Computed values

We ran r²SCAN+rVV10 on the reaction SiH3Cl(g) → SiH2Cl* + H* (dissociative adsorption) at two neighbouring rebonded atoms at a step's foot (bare Si and bare Si) on stepped silicon (001)-(2×1) surface, rebonded SB edge structure, all other surface sites capped by H (4.73 nm² cell) and found that its transition-state interatomic distance of the Si–Si bond made in the reaction is 3.01 Å, its d(H–Si) at the TS (bond formed) is 2.32 Å, its TS bond length of the Si–H bond that is cleaved is 1.51 Å and its lower-bound estimate of the transition structure's imaginary frequency is 196 1/cm.
When the reaction Ru(tmm)(CO)3 → Ru(tmm)(CO)2* + CO (Ru(tmm)(CO)3 = tricarbonyl(trimethylenemethane)ruthenium) at a full inhibitor layer of butanoic acid (bound by nPrCOOH + OH* → C4H7O2* + H2O; 3.4 per nm²) on amorphous SiO2 with 4.1 OH per nm² (1.45 nm² cell) is calculated with HSE06-D3(BJ)//r²SCAN+rVV10 (remark: not checked against measurements; one patch of a glass that a learned potential made; the slab has a lower form), the reaction energy from the separated reactants to the adsorbed products is 1.32 eV.
We ran B2GP-PLYP-D3(BJ)//ωB97X-D3(BJ) on the gas-phase dissociative ionization e⁻ + CH2(SiH3)2 → SiH3CHSiH3 + H⁺ + 2 e⁻ (parent molecule: 1,3-disilapropane) (remark: not checked against measurements) and found that its thermochemical threshold E$_{th}$(0 K) is 17.70 eV.
When silver subfluoride (Ag$_2$F) (r2SCAN structure) is calculated with r²SCAN + Boltzmann transport with a constant mean free path (remark: this method missed its lab check; so anisotropic that a polycrystal's value can lie far from the mean), the single-band carrier concentration at 295 K from the absolute value of the mean R$_H$ is 3.19 ×10²² cm⁻³ and the Hall mobility μ$_H$ at 295 K per nanometer of mean free path is 0.832 cm²/(V s).